Calculated properties

Task: estimate the RPBE ΔSCF on r2SCAN+rVV10 geometries result for an N atom (bonded to 2 C and Hf, and to Ni of the surface) of intact adsorbed HfCp(NMe2)3 on clean (010)-oriented NiSi surface (Pnma convention, b shorter than a and c) (coverage 0.44 per nm²) (remark: its lab check passed, but had no case like this; the thin slab distorts; the surface is metastable, as it has a lower form).
Answer: core-level N 1s binding energy (from the Fermi level, calibrated to one measured line) 398.88 eV

Task: estimate the DD-r2SCAN result for a vacancy of O in rutile TiO2 (space group P42/mnm) (net spin 1 μB at charge +1 and 2 μB at charge 0) (remark: depends on the cell's size; the host also self-traps holes; such values missed their lab check).
Answer: vertical emission energy if radiative (hole capture at charge 0) 2.36 eV

Q: What does rev-vdW-DF2 give for F impurity at the coincidence-matched Ru(0001)/bilayer-graphene heterointerface (one solute atom per 0.82 nm², matched at 13:16 surface cells, rotated by 13.9°, graphene strained by -1% and -1%) (remark: the same calculation in r2SCAN missed its lab check; an idealized interface, with no sites tried inside the graphene)?
A: The Rice-Wang change in the work of separation per solute atom (negative if embrittling) (solute on the graphene fracture surface) is 0.60 eV.

Q: What does binary-encounter-Bethe (BEB) theory on Hartree-Fock orbitals with an ωB97M-V threshold give for gaseous SF3Br (name: bromotrifluorosulfur) (remark: not checked against measurements)?
A: The total electron-impact ionization cross section at 12 eV is 0.0233 Å² and the total electron-impact ionization cross section at 15 eV is 0.584 Å².

Q: What does DD-RSH-CAM give for a K-for-Al substitution in ordered Ga₀.₇₅Al₀.₂₅P (space group P4̄3m) (an ordered alloy)?
A: The transition level above valence band (-1/-2) is 1.31 eV and the transition level below conduction band (-1/-2) is 1.06 eV.

Task: estimate the r2SCAN result for an Ir-for-Si substitution in nickel silicide Ni₂Si (space group Pnma) (remark: not checked against measurements).
Answer: solution energy (against bulk Ir and bulk Si) 2.67 eV

Task: estimate the r2SCAN result for an O atom (bonded to 2 Ga and 1 Zn; 3.48 Å from the defect) at an O vacancy with one H 3.3 Å away (charge -1; as H on metal; the missing O was bonded to 2 Ga and 1 Zn; the metals nearest to the vacant site are In at 1.5 Å, Ga at 1.8 Å, Zn at 2.1 Å, In at 3.2 Å and Ga at 3.3 Å) in amorphous In-Ga-Zn oxide (In:Ga:Zn = 1:2:1) (remark: such values missed their lab check; a learned potential made the glass; metals trap two of the electrons, and in HSE06 such forms are almost never as stable as charge +1).
Answer: quadrupole coupling C_Q of ¹⁷O 5.47 MHz and field-gradient asymmetry η 0.56

Task: estimate the PBEsol ΔSCF on r2SCAN+rVV10 geometries result for a C atom (in CH3O3S; bonded to 3 H and S) of the adsorbed product of the step OH* + MeSO3H → O3SMe* + H2O on hydroxylated bixbyite Y2O3(111), with 3.1 bridging OH per nm² (coverage 0.52 per nm²) (remark: not checked against measurements; the product may have lower forms).
Answer: core-level C 1s binding-energy shift (relative to C bonded to 3 H and S in gaseous MeSO3H) -1.37 eV

Q: What does CCSD(T)//ωB97X-D3(BJ) give for the gas-phase reaction SiH₃F + H₂ → SiH₄ + HF?
A: The reaction enthalpy at 298 K is 112.5 kJ/mol.

Task: estimate the r2SCAN+rVV10 result for the reaction O-GaEt2* + H2O2 → O-GaEt(OOH)* + C2H6 (co-reactant's ligand exchange; following O-H* + GaEt3 → O-GaEt2* + C2H6; the grafted Ga is bonded to one O and one OH of the surface) on α-cristobalite SiO₂(101) slab with 4.9 single Si–OH groups per square nanometer of surface (1.63 nm² cell) (remark: not checked against measurements).
Answer: reaction energy (from the separated reactants to the separated products) -0.93 eV, reaction energy (from the separated reactants to the separated products, at the best site found) -1.16 eV, reaction energy (from the separated reactants to the adsorbed products, before desorption) -0.99 eV and desorption energy of the gaseous product 0.06 eV

Task: estimate the r2SCAN result for Ga_Si near the Si₃N₄/Al₀.₂₅Ga₀.₇₅N polar-face interfaces (2.8 Å into the amorphous Si3N4 from interface 2, the N face, (000-1), of Al0.25Ga0.75N against Si3N4, at a site bonded to 4 N) (remark: one site in one model; a metastable level in HSE06; involves a charge at which the stack's own anions bond to each other; not converged with the cell's size; the same calculation in HSE06 missed its lab check).
Answer: transition level above valence band of Al0.25Ga0.75N (+1/0) 1.34 eV

Q: What does r2SCAN+rVV10//rev-vdW-DF2 give for Ta(CH3)3Cl2 adsorbed on Si-terminated TaSi2(10-12) precovered with 6.5 I per nm² (1.53 nm² cell) (remark: the same calculation in rev-vdW-DF2 missed its lab check on clean surfaces; the surface itself rearranges; an adsorbed state may be short-lived; the search may have missed a lower arrangement of the layer; it binds differently on the clean surface)?
A: The change in adsorption energy from the clean surface (positive if weaker) is 0.74 eV.

Q: What does harmonic transition-state theory on optB88-vdW//rev-vdW-DF2 give for Rh(C₂H₄)₂* → Rh(C₂H₄)* + C₂H₄* on Rh(100) (remark: the same calculation in rev-vdW-DF2 missed its lab check on barriers)?
A: The log10 of the forward rate constant in s⁻¹ (200 °C) is 11.0, the log10 of the forward rate constant in s⁻¹ (300 °C) is 11.4, the log10 of the forward rate constant in s⁻¹ (400 °C) is 11.7 and the log10 of the backward rate constant in s⁻¹ (300 °C, per site at unit coverages) is 10.5.

Task: estimate the HSE06 ΔSCF result for a Ga atom (bonded to 3 N at 1.92 to 1.95 Å and 1 S at 2.26 Å; bonded to the added S; 1.7 Å into the Al0.25Ga0.75N from the interface at the N face (000-1) of Al0.25Ga0.75N) at an N dangling bond (backed by two Ga and one Al) with S in place of the N (charge 0; 0.6 Å into the Al0.25Ga0.75N from the interface at the N face (000-1) of Al0.25Ga0.75N) in a stack of Al2O3 on Al0.25Ga0.75N(0001) (remark: atoms' shifts narrowly missed their lab check; one small model of the interface; the glass has partly ordered).
Answer: core-level Ga 2p binding-energy shift (relative to the same atom without the defect) 0.07 eV

Task: estimate the HISS result for an In DB (neighbors: 2 As, 1 O) near the HfO₂/InAs(001) interface (In-terminated InAs) (0.3 Å into the InAs from interface 1, the upper cation-terminated (001) face of InAs against HfO2, total charge 0, reaction: among the atoms of In• + HF, a step that breaks As-In and F-H and forms As-H) (remark: one path at one site in one model; a more direct path may be much lower; not checked against measurements).
Answer: energy of the transition state relative to the neutral dangling bond alone and HF in the gas 0.46 eV

Q: What does RPBE-D3(0) on r2SCAN+rVV10 geometries give for one Cl atom on free-standing single-layer 1H-MoS₂ bearing one top-face O-for-S substitution (remark: barely checked against measurements)?
A: The binding energy (at its deepest site, against the free atom, positive if bound) is 0.86 eV, the energy relative to ½ Cl2 (at its deepest site) is 0.44 eV and the energy relative to an adatom on the pristine sheet (at its deepest site) is 0.00 eV.

Q: What does r2SCAN give for interstitial Mn in HfZrO4 (space group P-1) (an ordered alloy) (remark: a lower state may be missing)?
A: The unpaired electrons (charge +4) is 3, the unpaired electrons (charge +3) is 4, the unpaired electrons (charge +2) is 3, the unpaired electrons (charge 0) is 3, the unpaired electrons (charge -1) is 2 and the unpaired electrons (charge -2) is 1.

Task: estimate the r2SCAN result for Cl trapped at a vacancy of N in HfN (space group Fm-3m) (Cl next to 6 Hf and 12 N, including the vacancy's formation, Cl taken from Cl2 gas, removed N referred to the pure element) (remark: not checked against measurements).
Answer: solution energy (without zero-point energy) 5.43 eV and solution energy (with zero-point energy) 5.48 eV

Task: estimate the rev-vdW-DF2 result for the reaction SiH3CH3* → CH3* + SiH3* on Ru/Si-terminated CsCl-type RuSi(110) precovered with 7.2 Cl per nm² (0.97 nm² cell) (remark: this method missed its lab check on clean surfaces' barriers; the layer rearranges into a higher form than its reference, and a lower one may exist; the barrier may be too high, as the path starts above the reactants' lowest state; the surface itself rearranges).
Answer: activation barrier from the adsorbed reactant 1.52 eV

Q: What does r2SCAN+rVV10 on r2SCAN geometries give for an additional silver atom in the amorphous GeSe₂ matrix (charge +1, mean over cells) (remark: not checked against measurements; a learned potential made the glass; the guest binds to a flaw of the glass in some cells)?
A: The barrier to migrate 10 Å from its lowest site is 0.61 eV.

Q: What does HSE06 on r2SCAN geometries give for a Zn atom (bonded to 4 O; 3.71 Å from the defect) at an O vacancy with one H 2.3 Å away (charge -1; as H on metal; the missing O was bonded to 1 In and 4 Zn; the metals nearest to the vacant site are Zn at 1.5 Å, Zn at 1.7 Å, Zn at 2.0 Å, Zn at 2.4 Å and In at 2.4 Å) in amorphous oxide of In and Zn in the atomic ratio 1:5 (remark: such values missed their lab check; a learned potential made the glass; it may ionize in a larger cell; metals trap two of the electrons, and in HSE06 such forms are almost never as stable as charge +1)?
A: The quadrupole coupling C_Q of ⁶⁷Zn is -28.8 MHz.

Q: What does LAK on r2SCAN geometries give for a Zn atom (bonded to 4 O; 3.26 Å from the defect) at an O vacancy holding two H (charge 0; as two H on metals; the missing O was bonded to 3 Ga; nearest metals Ga at 1.8 Å, Ga at 2.1 Å, Ga at 2.2 Å, Zn at 3.4 Å and Ga at 3.5 Å) in amorphous Ga-Zn oxide (Ga:Zn = 2:1) (remark: such values missed their lab check; a learned potential made the glass)?
A: The quadrupole coupling C_Q of ⁶⁷Zn is 13.8 MHz.

Q: What does RPBE//rev-vdW-DF2 give for (CH3)2NNH2 adsorbed on Ir(111) precovered with 1.9 (MeCp) per nm² (1.61 nm² cell) (remark: the same calculation in rev-vdW-DF2 missed its lab check on clean surfaces; the clean surface's cell may differ in width)?
A: The change in adsorption energy from the clean surface (positive if weaker) is 0.48 eV.

Q: What does PBEsol on rescaled r2SCAN geometries give for the F-N pair (F off-centre on a vacant Ru site and interstitial N) in Ru (space group P63/mmc) (96-site supercell, 2.47 Å apart, sharing no host neighbours, F beside 3 Ru, N beside 5 Ru) (remark: not checked against measurements; may include binding to the vacancy beside F; the interaction reaches far, so further shells and periodic images may matter)?
A: The binding energy (positive if they attract) is 1.197 eV.